Within transition-state theory on rev-vdW-DF2//r²SCAN+rVV10, the reaction RuO4 → RuO3* + O* at a full inhibitor layer of (dimethylamino)dimethyl(octyl)silane (bound by SiMe2(nOct)(NMe2) → SiC12H28N* + ½ H2; 1.1 per nm²) on pristine TiN(100) (1.78 nm² cell, gas at 10 Pa) (remark: not checked against measurements; from a constrained structure, not a true saddle; other bonds change too; with estimated vibrations) is found to have a log kb (base 10, backward reaction, s⁻¹) at 250 °C of 11.4 and a log10 of the reactive sticking probability at 250 °C of 0.0.